Simulation summary

HSE run on microcline (KAlSi3O8) finished: calculated bandgap = 6.83 eV
r2SCAN+rVV10 run on HgC12N6H8Br2 [P-1] finished: calculated bandgap = 1.36 eV